hybrid DFT (HSE06) predicts that a vacancy of S beside a vacancy of S in free-standing monolayer PdS2 (pentagonal) has a stable charge state at midgap Fermi level of 0.00 e, a q_max (stable charge states) of 1 e and a stable charge state, min. of -1 e. LAK on r²SCAN geometries gives an O atom (bonded to 1 Ga and 2 Zn; 2.91 Å from the defect) at an O vacancy holding one H (charge -1; as H on metal; the missing O was bonded to 3 Ga; nearest metals In at 1.6 Å, Zn at 1.7 Å, In at 2.6 Å, Ga at 2.7 Å and Zn at 3.9 Å) in non-crystalline In–Ga–Zn oxide with [In]:[Ga]:[Zn] = 1:2:1 (remark: such values missed their lab check; a learned potential made the glass; metals trap two of the electrons, and in HSE06 such forms are almost never as stable as charge +1) a nuclear quadrupole coupling constant C_Q of ¹⁷O of 3.56 MHz. r²SCAN ΔSCF on r²SCAN+rVV10 geometries predicts that a Si atom (in SiH3; bonded to 3 H, and to Si of the surface; one of 2 alike) of reacted Si2H6 (split into 2 × SiH3 (on Si)) on clean Si(100)-p(2×2) with buckled dimers (surface concentration Γ = 0.85 nm⁻²) (remark: not checked against measurements; other products may be lower) has a ΔBE(Si 2p3/2) vs. Si bonded to 3 H and Si in Si2H6(g) of -1.65 eV, an initial-state contribution to the Si 2p3/2 core-level shift relative to Si bonded to 3 H and Si in gas-phase Si2H6 of 0.35 eV and a Si 2p3/2 final-state shift vs. Si with 3 H and one Si as nearest neighbors in Si2H6 vapor of -2.00 eV. r²SCAN+rVV10 predicts that Pca2₁ Hf0.5Zr0.5O2 with 3.12% Ce on the cation sites (no applied stress, one SQS realization with cell contents Zr16Hf15CeO64) has an a-axis length of 5.261 Å, a cell length b of 5.054 Å and a c-axis length of 5.078 Å. B2GP-PLYP-D3(BJ)//ωB97X-D3(BJ) gives the gas-phase dissociative ionization e⁻ + NiCl2(OMe2) → NiCl2 + Me2O⁺ + 2 e⁻ (remark: not checked against measurements) a thermochemical reaction threshold ΔE(0 K) of 10.82 eV. r²SCAN+rVV10 gives an unsupported 5-cation-layer (101) slab cleaved from ferroelectric o-Hf0.5Zr0.5O2 (Pca21) (polar c axis, layer-by-layer Hf/Zr ordering, no adsorbates) (remark: this method missed its lab check; it may have no barrier to the lower form; only metastable) an interlayer relaxation between cation layers 1 and 2 relative to the bulk (numbered from the positive polar surface) of -26.1 %, an interlayer relaxation between cation layers 2 and 3 relative to the bulk (numbered from the positive polar surface) of 14.1 %, an interlayer relaxation between cation layers 3 and 4 relative to the bulk (numbered from the positive polar surface) of 1.5 % and an interlayer relaxation between cation layers 4 and 5 relative to the bulk (numbered from the positive polar surface) of -11.9 %. optB88-vdW//r²SCAN+rVV10 predicts that the reaction RuCpEt(CO)2 → Ru(C5H5)Et(CO)* + CO* (RuCpEt(CO)2 = dicarbonyl(cyclopentadienyl)(ethyl)ruthenium) at a full inhibitor layer of acetylacetone (enol) (bound by Hacac → C5H7O2* + ½ H2; 2.5 per nm²), less one molecule per cell, on clean (0001) surface of ruthenium (1.57 nm² surface unit cell) (remark: not checked against measurements) has an E(adsorbed products) − E(separated reactants) of -1.08 eV. hybrid DFT (HSE06) predicts that 12.5 cat% Y-doped polar orthorhombic ZrO2 (Pca21) with charge-compensating vacancies on 3.12% of the oxygen sites and dopants sequentially filling neighboring cation layers perpendicular to the c axis (Zr28Y4O62 cell at its equilibrium lattice parameters) (remark: the polar phase is strongly distorted; linear only in small fields) has an average clamped static dielectric constant of 28.8, a static dielectric constant along the long a axis at fixed strain of 22.0, a static dielectric constant along b at fixed strain of 28.7 and an ε33^S (static, polar axis c) of 35.8. HSE06 on r²SCAN geometries gives an O atom (bonded to 2 In and 1 Ga; 2.95 Å from the defect) at an O vacancy holding two H (charge 0; as two H on metals; the missing O was bonded to 2 In and 2 Zn; nearest metals Zn at 1.8 Å, Zn at 2.0 Å, In at 2.2 Å, Ga at 3.4 Å and Ga at 3.5 Å) in a-InGaZnO4 cooled at a rate of 270 × 10¹² K/s (remark: such values missed their lab check; a learned potential made the glass; includes a lasting rearrangement of the glass) a nuclear quadrupole coupling constant C_Q of ¹⁷O of 4.93 MHz. CCSD(T)//ωB97X-D3(BJ) gives the gas-phase reaction e + Co(CO)(NO)(PH3) → CO⁺ + Co(NO)(PH3) + 2e (remark: not checked against measurements; some of this molecule's thresholds have a large triples correction) a thermochemical reaction threshold ΔE(0 K) of 15.81 eV. optB86b-vdW on r²SCAN geometries gives interstitial Si in WN in Pm-3m (remark: not checked against measurements) a Si defect formation energy (reference: elemental bulk Si) of -0.50 eV. transition-state theory on optB88-vdW//r²SCAN+rVV10 (no better than guessing on published processes) gives the initial uptake of HfCl4 after the inhibitor butyl(dimethylamino)dimethylsilane (100 Pa; a full layer wherever it stays) on clean W(110) compared with amorphous SiO2 with an OH density of 4.1 nm⁻² (precursor pressure at the surface 10 Pa) (remark: r2SCAN+rVV10 missed its lab check on sticking probabilities; first steps on ideal surfaces, not a film's selectivity; one patch of a glass that a learned potential made; the limits are for a further step that takes 1 s or no time; the slab has a lower form; this approach missed its lab check on selectivity; uptake on SiO2 may be too high; uptake on W(110) is rough) a lower limit of log10 of the uptake-rate ratio W(110)/SiO2 at 150 °C of 1.0, a lower limit of log10 of the uptake-rate ratio W(110)/SiO2 at 250 °C of -1.8, a lower limit of log10 of the uptake-rate ratio W(110)/SiO2 at 350 °C of -3.7, a log10(uptake rate on W(110) / uptake rate on SiO2) at 150 °C, upper limit of 3.3, a log10(uptake rate on W(110) / uptake rate on SiO2) at 250 °C, upper limit of 3.5 and a log10(uptake rate on W(110) / uptake rate on SiO2) at 350 °C, upper limit of 3.5. transition-state theory on r²SCAN-D4//PBE0-D3(BJ) predicts that the gas-phase reaction GeMe3(tBu) → GeHMe3 + Me2C=CH2 (remark: not checked against measurements) has a log10[k∞(200 °C)/s⁻¹] of -27.8, a log10[k∞(300 °C)/s⁻¹] of -20.5 and a log10[k∞(400 °C)/s⁻¹] of -15.4. optB88-vdW//rev-vdW-DF2 gives the elementary step SiFI2* + * → SiFI* + I* on CoSi2(111) with Si termination (remark: the same calculation in rev-vdW-DF2 missed its lab check) an ETS − EIS, with the adsorbed reactant as initial state of 0.05 eV. DFT (r2SCAN) predicts that tantalum as an impurity at the Σ = 11 (113) symmetrical tilt boundary about [1-10] in b.c.c. molybdenum (replacing Mo, 1.01 solute atoms per nm²) has a minimum Ta–Mo separation of 2.71 Å, a Bader charge of the Ta solute of 0.84 e and an expansion normal to the boundary relative to the clean boundary of 0.00 Å. r²SCAN+rVV10 gives the reaction Si-H + NH3 → Si-NH2 + H2 of one molecule with one Si-H bond in hydrogenated amorphous silicon carbonitride (SiCN:H) with 21% H (modelled as Si46N32C26H28) (lowest found in a search over such bonds) (remark: barely checked against measurements; the glass is a bond-switching model; this glass's gap and easiest reactions may be those of defects; probably about 0.2 eV too low, to judge by coupled cluster on molecules) an energy of the activated complex relative to the free gas and the bare glass of 0.50 eV.